Computed values

| formula | theory | remark | theoretical insulator band gap [eV] |
|---|---|---|---|
| Ge–a-Tm₂O₃ interface | dielectric-dependent PBE0 | a learned potential made the glass; this method failed its lab check; 4f levels left out | 5.657 |
| amorphous Sr0.6Si0.4O1.02N0.25 on GaN | dielectric-dependent PBE0 | a learned potential made the glass | 4.818 |